Al(C2H5)3* + RuCl4* → Al(C2H5)3Cl* + RuCl3* on RuAl(110) (Al/Ru termination) by rev-vdW-DF2 (remark: this method puts whole depositions too far uphill; a bond is so stretched that an adsorbate may be little more than its pieces) => reaction energy (each species adsorbed separately) 1.17 eV
the first intermediate in the aqueous cleavage of the Ge-O bond of Ge(OH)3-OSiH3 (a cluster model of SiGe's oxide) by water, 4 further explicit waters, in pure water, associative path; at this point: adduct by ωB97M-V/SMD//B3LYP-D4 => Ge-O Wiberg bond order (bond to the leaving group) 0.64, intrinsic atomic orbital charge on the central Ge 1.73 e, intrinsic atomic orbital charge on the leaving O -1.00 e
S_O substitutional defect near the interface of amorphous HfO2 on 1L MoS2, at a depth of 1.4 Å in amorphous HfO2 from interface 2, 3-fold coordinated by Hf by r²SCAN+rVV10 (remark: one site in one model; includes a wider rearrangement of the stack; the same calculation in HSE06 missed its lab check) => transition level above valence band of monolayer MoS2 (+2/0) 1.25 eV
the gas-phase protolysis MoO(CH3O)Cl3 + CH3OH → MoO(CH3O)2Cl2 + HCl by CCSD(T)//ωB97X-D3(BJ) (remark: the same calculation in ωB97M-V missed its lab check on transition metals' reaction enthalpies) => reaction enthalpy at 298 K -30.5 kJ/mol
bare Ta(110) surface, ordered monolayer of the sulfonic acid C4H10O3S (R-SO3H → RSO3* + ½ H2, R = butyl), packing density 3.72 molecules/nm², 2 per supercell by r²SCAN+rVV10 on rev-vdW-DF2 geometries (remark: not checked against measurements) => reaction energy per molecule (from the uncoated surface and the gas, negative if favourable) -3.02 eV, work function of the uncoated surface 5.02 eV
Ta_2 on unpassivated Si(100) p(2×2) (buckled-dimer reconstruction), lowest-energy geometry found, no chemical reaction with the support by DFT-PBEsol (remark: the same calculation in r2SCAN+rVV10 missed its lab check; may include a change of the surface itself; the intact adatom is only metastable; rests on an intact structure that is metastable against reacting with the surface) => binding energy per atom against isolated adatoms (positive if bound) -0.36 eV, energy to detach one atom as an isolated adatom -0.72 eV
orthorhombic antipolar HfO2 (space group No. 61, Pbca) containing neodymium on 6.25% of its cation sites and charge-balancing oxygen vacancies on 1.56% of its O sites, in-plane cell vectors of the polar phase's (111) plane scaled by -2% biaxial strain, own orientation of lowest energy, one special quasi-random Hf30Nd2O63 cell by r²SCAN+rVV10 => volume per cation site 32.69 Å³, mean in-plane stress (positive if tensile) -8.5 GPa
hydroxylated α-Al2O3(0001) surface with 15.3 bridging OH groups per nm², N atom (in a molecule with no bond to the surface; bonded to 2 C and W; one of 2 alike) of intact adsorbed W(NtBu)2(NMe2)2, adsorbate coverage of 0.73 per nm² by r²SCAN+rVV10 => bond length N-C 1.46 Å, bond length N-W 1.97 Å, height above the adsorbate-free surface's top heavy atom 3.5 Å
wurtzite AlN, Be_Al–Hf_Al center, charge -1, spin 1/2, about C1 symmetry, nucleus: Be with 4 N at 1.77 to 1.94 Å, part of the defect, 2.92 Å from the atom with the most spin by DFT-HSE06 => isotropic ⁹Be hyperfine coupling a -0.71 MHz, axial ⁹Be hyperfine coupling b (A∥ = a + 2b) -0.21 MHz, quadrupole coupling eQVzz/h of ⁹Be 0.42 MHz, field-gradient asymmetry η 0.84, net spin on the atom (in its Voronoi cell) 0.004 electrons, net p spin on the atom (in its PAW sphere) 0.001 electrons
amorphous mixed oxide of indium, gallium and zinc in the atomic proportions 2:3:1, O atom (bonded to 4 Ga; 2.63 Å from the defect) at an O vacancy (charge 0; the missing O was bonded to 1 In, 2 Ga and 1 Zn; nearest metals In at 1.6 Å, Ga at 1.7 Å, Ga at 2.3 Å, Zn at 2.8 Å and Ga at 3.4 Å) by DFT-r2SCAN (remark: not checked against measurements; a learned potential made the glass; with the core hole its sign may differ) => initial-state O 1s binding-energy shift (relative to its element's mean in the defect-free film) 0.26 eV, initial-state O 1s binding-energy shift (relative to the same atom without the defect) 0.10 eV
zinc-blende GaP, Ga_P, charge +1, spin 3/2, about Td symmetry, nucleus: P with 4 Ga at 2.36 Å, 6.68 Å from the atom with the most spin, mean of 12 alike by DFT-HSE06 (remark: the ground state is unsure) => net spin on the atom (in its Voronoi cell) 0.001 electrons
bare Mo(110), band of the antisymmetric deformation of CH3 bonded to Mo and Si (mixed with the umbrella of CH3 bonded to N; the higher in wavenumber of 2 such; 2 modes per cell) at the reacting site after the step SiMe3(NMe2) → SiMe3* + NMe2*, 1.1 nm² cell by r²SCAN+rVV10 (remark: such values missed their lab check in r2SCAN+rVV10; the product may have lower forms) => harmonic wavenumber (intensity-weighted mean) 1456 cm-1, harmonic wavenumber with D in place of H 1068 cm-1
Ru at the Σ3(111)[1-10] symmetric tilt CTB of fcc Ir, substituted for Ir, areal solute concentration 1.3 atoms/nm² by DFT-r2SCAN (remark: the solute's site lies off the boundary plane) => shortest Ru-Ir distance 2.71 Å, Bader charge of the Ru solute 0.36 e, expansion normal to the boundary, relative to the clean one -0.01 Å
SiO2/GaN (polar faces), Si atom (bonded to 4 O at 1.57 to 2.04 Å; 4.3 Å from the defect's centre; 2.5 Å into the amorphous SiO2 from the interface at the Ga face (0001) of GaN) at an O vacancy with added H (charge +3; 1.6 Å into the amorphous SiO2 from the interface at the Ga face (0001) of GaN) in a stack by r²SCAN ΔSCF on HSE06 geometries (remark: atoms' shifts narrowly missed their lab check; one small model of the interface; atoms move off their sites; the passivant doesn't stay bonded at the defect; the frozen core made Si's shifts 12% too large in test molecules) => core-level Si 2p binding-energy shift (relative to the same atom without the defect) 2.46 eV
a Ge vacancy near the interface of Al2O3 on Ge(001), 4.7 Å into the Ge from interface 1, the upper (001) face of Ge against Al2O3, at a site bonded to 4 Ge by DFT-HSE06 (remark: one site in one model; not converged with the cell's size; this method missed its lab check) => effective correlation energy U (charge 0) 0.41 eV, effective correlation energy U (charge -1) -0.17 eV, effective correlation energy U (charge -2) 0.67 eV
RhF6/RhAl(110) adsorption system (Al/Rh-terminated, 5.9 CH3/nm² preadsorbed), surface cell area 1.01 nm² by RPBE//rev-vdW-DF2 (remark: the same calculation in rev-vdW-DF2 missed its lab check on clean surfaces; a pose with a barely broken bond is lower; an adsorbed state may be short-lived; it may split as it lands) => adsorption energy (negative if bound) -4.83 eV